Calculated properties

compound & space group & case & observed & theory & remark & conduction-band effective mass [mₑ] \\
\hline
MgCoSn2O6 & R3, no. 146 & - & - & r2SCAN+rVV10 & - & 0.29 \\
Sr2SnGeO6 & C2/m, no. 12 & - & - & DFT-PBEsol & - & 0.35 \\
AgScS2 & P3m1, no. 156 & - & - & OFR2 & - & 0.90 \\
titanium dichloride (TiCl2) & Fmm2, no. 42 & ε_biax = +1% in the (010) plane, all other strains zero & - & rVV10 & doubtful & 1.30 \\
SrCaO4 & C2, no. 5 & - & - & mBJ & - & 1.32 \\
BaAgAsS4 & I-4, no. 82 & - & - & DFT-PBEsol & doubtful: it relaxed to a cell whose proportions differ from the given one's by over 8% & 0.57 \\
Pb3STe2 & Immm, no. 71 & ε_biax = +3% in the (010) plane & - & mTASK & doubtful & 0.20 \\
Mg2SeS & P-4m2, no. 115 & ε_[100] = -3%, uniaxial & - & PBEsol+D3(BJ) & - & 0.24 \\
CsAgS3 & C2/c, no. 15 & ε_biax = +2% in the (001) plane & - & hybrid DFT (HSE06) & - & 0.60 \\
LaAlP2O6 & R-3m, no. 166 & pressure: 15 GPa & - & hybrid DFT (HSE06) & - & 0.57 \\
CdZn3O4 & Cm & - & - & DFT-PBEsol & doubtful: the gap is so narrow that the bands may be inverted & 0.07 \\
SrCaY4O8 & F-43m & -2.4% biaxial strain in the (001) plane, other dimensions held & - & DFT (r2SCAN) & - & 0.69 \\
Sn3O4 & P21/c & +1.5% uniaxial strain along [001] & - & rev-vdW-DF2 & - & 0.60 \\
LaNaSeSO8 & P3m1, no. 156 & lattice fixed to that of LaAgSeSO8 & - & DFT-PBEsol & - & 0.81 \\
MoSe2 & P-6m2 & at 4 GPa & MoSe2 (P63/mmc): electron mass 0.8 m_e (monolayer) & rev-vdW-DF2 & - & 0.50 \\
rubidium hexafluorosilicate (Rb2SiF6) & Fm-3m, no. 225 & - & - & DFT (LDA) & - & 0.52 \\